Computed values

Calculations on the reaction AlBr2* + F* → Al vacancy + AlFBr2(g) at a top Al atom (originally bonded to 5 F) on five-coordinate site of α-AlF3(01-12) (surface area of 1.92 nm² per cell) with rev-vdW-DF2//r²SCAN+rVV10 (remark: not checked against measurements; a state may be metastable) yield a desorption energy of the etch product of 3.62 eV. With HSE06-D3(BJ)//r²SCAN+rVV10, we obtain for the reaction Zr(HCOO)4* → Zr vacancy + Zr(HCOO)4(g) at a top Zr atom (originally bonded to 6 F) on β-ZrF4 (100) surface (surface area of 1.54 nm² per cell) (remark: not checked against measurements; a state may be metastable) a desorption energy of the etch product of 4.05 eV. With ωB97M-V//r²SCAN+rVV10, we obtain for the reaction Ga(OH)2* + F* → Ga vacancy + GaF(OH)2(g) at a top Ga atom (originally bonded to 3 F and 2 O) on fluorinated β-Ga2O3(010), with 11.6 F per nm² (1.37 nm² cell) (remark: not checked against measurements; the surface is metastable, as it has a lower form) a desorption energy of the etch product of 5.44 eV. Calculations on the reaction Ga(CH3)3* → Ga(CH3)3(g) at the added Ga atom (originally bonded to 6 F) on GaF3(01-12) with one added GaF3 unit (2.01 nm² cell) with HSE06-D3(BJ)//r²SCAN+rVV10 (remark: not checked against measurements; a state may be metastable) yield a desorption energy of the etch product of 1.92 eV. Calculations on the reaction Hf(acac)* + 3 Cl* → Hf vacancy + HfCl3(acac)(g) at a top Hf atom (originally bonded to 4 O and 3 Cl) on chlorinated m-HfO2(-111) with 9.2 Cl/nm² (surface area of 1.31 nm² per cell) with ωB97M-V//r²SCAN+rVV10 (remark: not checked against measurements; includes the strain of a crowded layer; may include a rearrangement of the surface) yield a desorption energy of the etch product of 2.30 eV. With r²SCAN+rVV10, we obtain for the reaction Zr(NMe2)* + 3 F* → Zr vacancy + ZrF3(NMe2)(g) at a top Zr atom (originally bonded to 6 F) on β-ZrF4 (100) surface (surface area of 1.54 nm² per cell) (remark: not checked against measurements) a desorption energy of the etch product of 3.95 eV. With r²SCAN+rVV10, we obtain for the reaction Al(CO)2* + 3 F* → Al vacancy + AlF3(CO)2(g) at a top Al atom (originally bonded to 3 F and 3 O) on fluorinated α-phase Al2O3(0001) with 10.2 F per square nanometre (1.37 nm² cell of a rebuilt version of the surface) (remark: not checked against measurements; a state may be metastable; the starting site has a lower form; the surface has many rebuilt forms, and lower ones may exist) a desorption energy of the etch product of 4.49 eV. With r²SCAN+rVV10, we obtain for the reaction Hf(OCH3)* + 3 F* → Hf vacancy + HfF3(OCH3)(g) at a top Hf atom (originally bonded to 6 F) on HfF4 (100) (surface area of 1.52 nm² per cell) (remark: not checked against measurements) a desorption energy of the etch product of 4.05 eV. Calculations on the reaction Zn(OiPr)2* → Zn vacancy + Zn(OiPr)2(g) at a top Zn atom (originally bonded to 4 F and 1 O) on fluorinated wz-ZnO(10-10), 11.9 F nm⁻² (surface area of 1.34 nm² per cell) with HSE06-D3(BJ)//r²SCAN+rVV10 (remark: not checked against measurements; the surface is metastable, as it has a lower form) yield a desorption energy of the etch product of 3.54 eV. With RPBE//r²SCAN+rVV10, we obtain for the reaction In(Me2amd)2* + F* → In vacancy + InF(Me2amd)2(g) (Me2amd = N,N'-dimethylacetamidinate) at a top In atom (originally bonded to 3 O and 3 F) on fluorinated bixbyite In2O3(111), with 3.4 F per nm² (1.78 nm² cell) (remark: not checked against measurements; a state may be metastable) a desorption energy of the etch product of 0.31 eV. Calculations on the reaction Sc(Me2amd)3* → Sc vacancy + Sc(Me2amd)3(g) (Me2amd = N,N'-dimethylacetamidinate) at a top Sc atom (originally bonded to 5 F) on ScF3(100) (5-fold-coordinated site) (surface area of 1.62 nm² per cell) with rev-vdW-DF2//r²SCAN+rVV10 (remark: not checked against measurements; a state may be metastable; includes a rearrangement of the surface; the vacancy's form may be peculiar to r2SCAN+rVV10) yield a desorption energy of the etch product of 3.87 eV. With r²SCAN+rVV10, we obtain for the reaction CoI* + Cl* → Co vacancy + CoClI(g) at a top Co atom (originally bonded to 5 Cl) on CoCl2 (10-14) (surface area of 1.49 nm² per cell) (remark: not checked against measurements) a desorption energy of the etch product of 2.81 eV. Calculations on the reaction AlCl* + 2 F* → Al vacancy + AlF2Cl(g) at a top Al atom (originally bonded to 4 F and 2 O) on amorphous AlOF (in a rebuilt form of the surface, 1.39 nm² cell) with r²SCAN+rVV10 (remark: not checked against measurements; one site of one small amorphous model) yield a desorption energy of the etch product of 5.56 eV. Calculations on the reaction Ni(NH3)* + 2 Cl* → NiCl2(NH3)(g) at the added Ni atom (originally bonded to 4 Cl) on NiCl2(10-14) with one added NiCl2 unit (surface area of 1.44 nm² per cell) with r²SCAN+rVV10 (remark: not checked against measurements) yield a desorption energy of the etch product of 1.95 eV. Calculations on the reaction Cu(CNCH3)2* + Cl* → Cu vacancy + CuCl(CNCH3)2(g) at a top Cu atom (originally bonded to 3 Cl) on CuCl (110) (surface area of 1.60 nm² per cell) with ωB97M-V//r²SCAN+rVV10 (remark: not checked against measurements; the whole slab distorted, so it may not be the real surface) yield a desorption energy of the etch product of 2.43 eV.